DFT results

Q: What does PBE give for ZrHfSi₂O₈ (Pm, No. 6)?
A: The mean bond length at the Si site for 5-fold coordination is 1.750 Å.

Q: What does PBEsol give for Ni₄La₂Si₃Ge (Amm2, No. 38)?
A: The mean bond length at the Si site for 5-fold coordination is 2.362 Å.